Calculated properties

Crystal, Symmetry, Method, Remark, Result
Sr5CaO6, C2/m, r2SCAN+D3(BJ)-ATM, without LO-TO splitting, highest phonon wavenumber at q = 0 (without LO–TO splitting) 448 1/cm
Sr2AgSb, R-3m, B1WC, -, calculated direct band gap 0.570 eV
Hf2TaAu, P4/mmm, optPBE-vdW, -, calculated energy gap 0.00 eV
V6WPt, I4/mmm, MACE-MPA-0 (machine-learned potential), -, compression modulus 238 GPa